Calculated properties

At the r²SCAN with HSE06 band edges level, a native nitrogen interstitial in N₁₀Si₇Sr (Pc) shows a unpaired electrons (charge +2) of 1, a unpaired electrons (charge +1) of 0.00, a unpaired electrons (charge 0) of 1, a unpaired electrons (charge -1) of 0.00 and a unpaired electrons (charge -3) of 0.00.
According to r²SCAN+U, the (101̄) face of tavorite-type FFeO₄S (C2/c) (top layer O, then FeSO₂F) has a calculated gap at face of 2.21 eV.
At the DFT (r2SCAN) level, a neutral Ti vacancy in orthorhombic Y2TiO5 (Pnma) (Ti-rich) shows a formation energy of 14.05 eV.
According to hybrid DFT (HSE06), a cadmium antisite on the indium site in As₄CdIn₄Se (R3m) (site 3a at 0 0 0.6) has a transition level above valence band (0/-1) of 0.04 eV and a transition level below conduction band (0/-1) of 0.39 eV.
According to r²SCAN with HSE06 band edges, interstitial hydrogen in perovskite BiO₃Sr (in equilibrium with the phases into which the crystal would decompose) (remark: further charges may be stable) has a formation energy with Fermi level in mid gap of 0.81 eV.
At the DFT (r2SCAN) level, the (101̄2) face of AsLaPd (P6₃/mmc) (top layer PdAs, then 2 La) shows a tensile surface stress averaged over directions of 0.8 N/m.
According to r²SCAN with HSE06 band edges, Pb on Sm's site in Pb2SmAl3O8 (Pn-3m) (remark: The perfect crystal gains by a distortion that a defect or a carrier set off in another calculation, so it is probably unstable at 0 K, and these numbers are for the undistorted form) has a unpaired electrons outside 4f shells (charge +1) of 0.00, a unpaired electrons outside 4f shells (charge 0) of 1 and a unpaired electrons outside 4f shells (charge -1) of 0.00.
At the DFT (r2SCAN) level, a tin-on-indium substitution adjacent to a fluorine-on-oxygen substitution in GaInO₄Zn (P2/m) (an ordered alloy) shows a lowest energy found relative to the nearest pair (charge +2, 3.98 Å apart) of -0.25 eV and a lowest energy found relative to the nearest pair (charge +2, 3.99 Å apart) of -0.24 eV.